{"formula": "ordered InAs0.25P0.25Sb0.5", "sg": "I-4", "case": "-1% strain applied along the [001] axis", "xc": "r²SCAN", "⟨ε⊥⟩ [%]": 0.352}
{"formula": "Zr4CdGa", "sg": "I422", "case": "+2% strain applied along the [110] axis", "xc": "r²SCAN", "⟨ε⊥⟩ [%]": -0.685}
{"formula": "ordered Sr0.5Ca0.5La2InN", "sg": "I4/mmm", "case": "+3.6% strain applied along the [110] axis", "xc": "r²SCAN", "⟨ε⊥⟩ [%]": -0.823}
{"formula": "CuAu-I ordered InGaAs2", "sg": "P-4m2", "case": "+3% uniaxial strain along [001]", "xc": "r²SCAN", "⟨ε⊥⟩ [%]": -0.950}
{"formula": "wurtzite CdS", "sg": "P63mc", "case": "-1.5% uniaxial strain along [1-100]", "xc": "HSE06", "⟨ε⊥⟩ [%]": 0.528}
{"formula": "L10 MnPd", "case": "-1.5% strain applied along the [110] axis", "xc": "r²SCAN", "⟨ε⊥⟩ [%]": 0.450}
{"formula": "SrZn2F6", "sg": "P-31m", "case": "-2% strain applied along the [1-100] axis", "xc": "r²SCAN", "⟨ε⊥⟩ [%]": 0.815}
{"formula": "GaAl2As3", "sg": "I-4m2", "case": "+2% uniaxial strain along [001]", "xc": "r²SCAN", "⟨ε⊥⟩ [%]": -0.608}
{"formula": "SrCO3", "sg": "R3m", "case": "-1.5% strain applied along the [0001] axis", "xc": "HSE06", "⟨ε⊥⟩ [%]": 0.244}
{"formula": "gamma-SrRh2As2", "case": "+3.6% strain applied along the [001] axis", "xc": "r²SCAN", "⟨ε⊥⟩ [%]": -0.916}
{"formula": "Cd4SnSe5", "sg": "I4/mmm", "case": "-1% strain applied along the [110] axis", "xc": "r²SCAN", "⟨ε⊥⟩ [%]": 0.289}
{"formula": "Mg8Cu2AlZn", "sg": "P422", "case": "+1% strain applied along the [001] axis", "xc": "r²SCAN", "⟨ε⊥⟩ [%]": -0.214}